Simulation summary

When Re substituting for In in delafossite AgInO2 [R-3m] (1 in 7) is calculated with r²SCAN+D3(BJ) (remark: doubtful: the moment doesn't fit the electron count, so bands are partly filled on this k-mesh), the net magnetic moment of the simulation cell (spin only) is 3.044 Bohr magnetons and the largest atomic spin magnetic moment is 1.745 Bohr magnetons.
When a sheet of Bi2Sb4SeTe8 [Cm] (2 layers) is calculated with r²SCAN+D3(BJ), the cleavage energy Ecl is 0.33 J m⁻².
We ran GGA-PBEsol on a ruthenium dopant on a copper site in copper(I) tetracyanoborate [P-43m] (on 1 of 4 sublattice sites) and found that its net magnetic moment of the simulation cell (spin only) is 3 Bohr magnetons and its largest atomic spin magnetic moment is 1.542 Bohr magnetons.
When LaPt4Pd [P6/mmm] is calculated with r²SCAN-L, the cell volume per atom is 19.0 Å³ per atom.
When a sodium dopant on a rubidium site (8-fold site) in Rb3MgH5 [I4/mcm] (on 1 of 12 sublattice sites) is calculated with HSE, the energy of substitution is 0.30 eV.
When a silicon dopant on a phosphorus site (next to 2 Al and 2 B) in Al3BP3As [Pmm2] (on 1 of 12 sublattice sites) is calculated with HSE, the computed largest gap near EF is 0.558 eV, the computed HOMO-LUMO gap is 0.558 eV, the net magnetic moment of the simulation cell (spin only) is 1 Bohr magnetons and the largest atomic spin magnetic moment is 0.189 Bohr magnetons.
When thorutite (thorium titanate) is calculated with r²SCAN, the average distance from Ti to its 6 nearest neighbors is 1.971 Å.
When a neutral N vacancy (site 1 of 3) in YScN2 [C2] (36-atom cell) is calculated with BLYP, the computed largest gap near EF is 0.373 eV and the computed HOMO-LUMO gap is 0.000 eV.
We ran WC on a boron dopant on a germanium site in NaGaGeS4 [I-4] (on 1 of 4 sublattice sites) and found that its net magnetic moment of the simulation cell (spin only) is 1 Bohr magnetons and its largest atomic spin magnetic moment is 0.112 Bohr magnetons.
When Fe substituting for B in BN [F-43m] (1 in 27) is calculated with revTPSS (remark: doubtful: it includes the strain energy of another functional's geometry), the energy of substitution is 7.26 eV.
We ran r²SCAN on WCrCo2 [P4/mmm] and found that its unit-cell parameter a is 3.598 Å and its unit-cell parameter c is 3.616 Å.
When the (100) facet of ordered Ga0.2Al0.8As0.8Sb0.2 [I-4m2] (t_film = 4.1 Å) is calculated with GGA-PBEsol, the valence band maximum below the vacuum level is 5.07 eV.
We ran GGA-PBEsol on Hf3N2 [R-3c] and found that its formation energy per atom is -1.61 eV atom⁻¹.
We ran MACE-MPA-0 (machine-learned potential) on Al4In2N5As [P1] and found that its polycrystalline longitudinal elastic wave velocity vl is 6.886 km/s, its transverse acoustic velocity vT in polycrystalline form is 3.684 km/s and its Debye temperature derived from elastic moduli is 510.8 K.
When Fe3PdPt3Ni2 [Cm] is calculated with OFR2, the total magnetic moment per atom is 1.33 μB per atom.
When a neutral gallium vacancy defect (site 2 of 2) in In5Ga2As7 [R3m] (42-atom cell, chemical potentials of the pure elements) is calculated with r²SCAN (remark: doubtful), the energy of formation is 3.58 eV.
We ran r²SCAN on the (001) facet of orthorhombic perovskite CaCrO3 (t_film = 5.2 Å) (remark: not the ground state) and found that its surface energy σ is 1.13 J m⁻².
We ran rVV10 on a 2D sheet of Hf2VSnSe8 [P2/m] (thickness of 2 layers) (remark: not the ground state) and found that its vacuum work function is 5.78 eV.
We ran HSE on the (010) surface of Pb4O2SBr2 [C2/m] (4.1 Å film) and found that its computed minimum direct band gap is 3.115 eV.
When the (10-11) facet of TaCo6Ge6 [P6/mmm] (t_film = 3.7 Å) is calculated with r²SCAN, the density of states within about 0.2 eV of the Fermi energy is 0.750 states/eV per atom.
When Zr substituting for V in CrV2S4 [P-1] (1 in 8) is calculated with GGA-PBEsol, the density of states within about 0.4 eV of the Fermi energy is 0.607 states/eV per atom, the DOS spin polarization near EF is -1.71 %, the net magnetic moment of the simulation cell (spin only) is 0.515 Bohr magnetons and the largest atomic spin magnetic moment is 2.231 Bohr magnetons.
We ran HSE on a neutral Si vacancy in a sheet of Hf2SiAsTe2 (54-atom cell) (remark: doubtful) and found that its density of states within about 0.4 eV of the Fermi energy is 0.188 states/eV per atom.
When the (110) surface of FeCo5 [P4/mmm] (6.9 Å film) is calculated with r²SCAN, the density of states within about 0.2 eV of the Fermi energy is 0.730 states/eV per atom, the DOS spin polarization near EF is -57.13 % and the largest atomic spin magnetic moment is 3.069 Bohr magnetons.
When the (110) facet of GaSnBi [I4mm] (t_film = 12.2 Å) is calculated with PET-OMat-S (machine-learned potential), the surface energy σ is 0.26 J m⁻².
We ran rVV10 on a vanadium dopant on a selenium site in β-indium monoselenide (on 1 of 16 sublattice sites) (remark: doubtful: the moment doesn't fit the electron count, so bands are partly filled on this k-mesh) and found that its net magnetic moment of the simulation cell (spin only) is 2.781 Bohr magnetons and its largest atomic spin magnetic moment is 2.518 Bohr magnetons.
We ran SevenNet-l3i5 (machine-learned potential) on PtSbAs [P21/c] and found that its bulk modulus B0 is 108 GPa.
When the (001) facet of barium orthogermanate [I4/mmm] (t_film = 6.5 Å) is calculated with WC (remark: doubtful: it includes the strain energy of another functional's geometry), the surface energy σ is 0.42 J m⁻².
We ran GGA-PBEsol on the (100) facet of ordered Cd0.2Hg0.4Zn0.4Se [Imm2] (t_film = 6.2 Å) and found that its electron affinity is 4.33 eV.
We ran HSE on Os substituting for Fe (10-fold site) in Fe6B2Si [Immm] (1 in 24) (remark: doubtful: it includes the strain energy of another functional's geometry) and found that its energy of substitution is 0.47 eV.
We ran r²SCAN+SOC on the (101) facet of Sc2Sb [P4/nmm] (t_film = 7.3 Å) and found that its vacuum work function is 2.48 eV.
When Mn2GeI6 [P-31m] is calculated with rVV10 (remark: not the ground state), the Hill shear modulus is 10.34 GPa, the VRH Young's modulus is 26.61 GPa, the elastic constant C11 is 46.37 GPa, the elastic constant C12 is 15.48 GPa, the elastic constant C13 is 10.94 GPa and the elastic constant C33 is 27.68 GPa.
We ran PET-OMat-S (machine-learned potential) on a neutral Se vacancy (next to 1 In and 2 Sb) in a sheet of InSbSe3 (20-atom cell, from the pure elements) and found that its energy of formation is 1.37 eV.